{"formula": "trigonal Hf3W3C4Si2", "sg": "P3m1", "case": "neutral W_{Hf} center (site 2 of 3), 48-atom simulation cell, with respect to the elemental phases", "xc": "PBEsol", "remark": "doubtful: the cells may differ in a second way, such as a distortion that only some of them made, so their differences needn't come from the stated change", "defect formation enthalpy ΔHf [eV]": 1.51}
{"formula": "Rb2OsF2Cl4", "sg": "C2/m", "case": "neutral F vacancy, 36-atom cell", "xc": "B3LYP", "theoretical widest band gap in the vicinity of the Fermi level [eV]": 1.696, "theoretical energy gap between occupied and unoccupied states [eV]": 1.696, "total magnetization of the cell [Bohr magnetons]": 7, "largest atomic spin magnetic moment [Bohr magnetons]": 1.153}
{"formula": "(11-20)-oriented rhombohedral Pb4SnSSe4 surface", "sg": "R3m", "case": "film thickness 6.4 Å", "xc": "PBEsol", "surface energy per unit area [J/m^2]": 0.49}
{"formula": "monoclinic ordered Sn0.5Ge0.5", "sg": "Cm", "case": "neutral V_{Ge} center (next to 2 Ge and 2 Sn), periodic cell with 36 atoms", "xc": "r2SCAN+SOC", "DOS near EF (about ±0.4 eV) [states/eV per atom]": 0.217}
{"formula": "MgPt2Al", "sg": "I4/mmm", "case": "(100) surface, 8.2 Å film", "xc": "PBEsol", "vacuum work function [eV]": 4.52}
{"formula": "(11-20)-oriented rhombohedral CoNi3Cu4 surface", "sg": "R3m", "case": "film thickness 3.7 Å", "xc": "r2SCAN", "average distance from each atom to its closest neighbor [Å]": 2.368, "height difference between the highest and lowest nuclei in the film [Å]": 2.443, "minimum nearest-neighbour distance [Å]": 2.144}
{"formula": "Y2AgSe", "sg": "Cmcm", "xc": "PBEsol", "heat of formation [eV atom⁻¹]": -1.11}
{"formula": "rhombohedral Mg2Zn5S7", "sg": "R3m", "case": "Cd_{Mg} center (site 2 of 2), 1 out of 6", "xc": "PBEsol", "ΔE_sub [eV]": 1.60}